Calculated properties

According to GGA-PBEsol, HfTiN$_2$ (11$\bar{2}$0) (P$\bar{6}$m2) (7.6 Å thick film) has a density of states within about 0.2 eV of the Fermi level of 0.613 states/eV per atom.
At the LDA level, tantalum monophosphide (11$\bar{2}$0) (P$\bar{6}$m2) (8.2 Å thick film) (remark: doubtful) shows a density of states within about 0.2 eV of the Fermi level of 0.492 states/eV per atom.
At the rev-vdW-DF2 level, B27-titanium monoboride shows a density of states within about 0.2 eV of the Fermi level of 0.497 states/eV per atom.
According to LDA, RuNiAl$_2$ (P4/mmm) has a density of states within about 0.2 eV of the Fermi level of 0.350 states/eV per atom and a mean Fermi velocity of 5.319 10⁵ m/s.
At the GGA-PBE level, Co$_4$HfZrSi$_4$ (C2/m) shows a density of states within about 0.2 eV of the Fermi level of 0.532 states/eV per atom.
At the GGA-PBEsol level, OsRhAl$_2$ (Fm$\bar{3}$m) shows a density of states within about 0.2 eV of the Fermi level of 0.317 states/eV per atom and a mean Fermi velocity of 8.016 10⁵ m/s.
At the r²SCAN level, fluorite-type gold dialuminide (111) (3.5 Å thick film) shows a density of states within about 0.2 eV of the Fermi level of 0.369 states/eV per atom.
According to GGA-PBEsol, HfTa$_2$C$_3$ (P$\bar{3}$m1) has a density of states within about 0.2 eV of the Fermi level of 0.275 states/eV per atom, a shear modulus (Hill average) of 226.0 GPa, a Young's modulus (Hill average) of 547.1 GPa, an elastic constant C11 of 602.8 GPa, an elastic constant C12 of 147.2 GPa and an elastic constant C13 of 192.1 GPa.
According to GGA-PBEsol, δ-Pd$_2$Al$_3$ (0001) (20.9 Å thick film) has a density of states within about 0.2 eV of the Fermi level of 0.237 states/eV per atom.
According to WC+SOC, Nb$_2$AsP (010) (Imm2) (6.8 Å thick film) has a density of states within about 0.2 eV of the Fermi level of 0.576 states/eV per atom.
According to GGA-PBE, Ni$_3$Cu$_3$Al$_2$ (11$\bar{2}$0) (R$\bar{3}$m) (10.2 Å thick film) has a density of states within about 0.2 eV of the Fermi level of 0.551 states/eV per atom.
At the GGA-PBEsol level, Nb$_2$CTe (100) (Imm2) (9.6 Å thick film) shows a density of states within about 0.2 eV of the Fermi level of 0.538 states/eV per atom.
According to GGA-PBE, NbPSe (100) (Immm) (3.4 Å thick film) has a density of states within about 0.2 eV of the Fermi level of 0.830 states/eV per atom.
According to GGA-PBE, TiNiSi4 (R-3m) has a density of states within about 0.2 eV of the Fermi level of 0.343 states/eV per atom.
According to GGA-PBEsol, LaTiSi$_2$ (100) (Pmn2$_1$) (5.6 Å thick film) has a density of states within about 0.2 eV of the Fermi level of 0.975 states/eV per atom.
At the WC level, a (0001) film of Ti (about 9 Å thick) shows a density of states within about 0.2 eV of the Fermi level of 1.730 states/eV per atom.
At the GGA-PBE level, cobalt metal (110) (Fm$\bar{3}$m) (7.5 Å thick film) shows a density of states within about 0.2 eV of the Fermi level of 1.122 states/eV per atom, a spin polarisation near the Fermi level of -75.04 % and a largest spin moment on one atom of 1.826 μB.
At the r²SCAN level, the (100) surface of Re2Ni4GaAl (C2/m) (10.6 Å film) shows a density of states within about 0.2 eV of the Fermi level of 1.075 states/eV per atom.
According to PBE+rVV10L, CuBiOTe (100) (P4/nmm) (6.0 Å thick film) (remark: doubtful) has a density of states within about 0.2 eV of the Fermi level of 0.141 states/eV per atom.
At the GGA-PBE level, W$_2$Mo$_3$ (100) (C2/m) (19.4 Å thick film) shows a density of states within about 0.2 eV of the Fermi level of 0.679 states/eV per atom.
At the rSCAN level, LaCo$_2$As$_2$ (I4/mmm) shows a density of states within about 0.2 eV of the Fermi level of 0.557 states/eV per atom, a spin polarisation near the Fermi level of -5.86 % and a largest spin moment on one atom of 1.024 μB.
According to r²SCAN, the (10-10) surface of nickeline (NiAs) (P63/mmc) (12.5 Å film) has a density of states within about 0.2 eV of the Fermi level of 0.532 states/eV per atom.
According to GGA-PBE, the (11-20) surface of Nb3W2Mo (P3m1) (9.1 Å film) has a density of states within about 0.2 eV of the Fermi level of 0.886 states/eV per atom.
According to GGA-PBE, the (100) surface of Au2Cu2InSn (I4mm) (6.0 Å film) has a density of states within about 0.2 eV of the Fermi level of 0.435 states/eV per atom.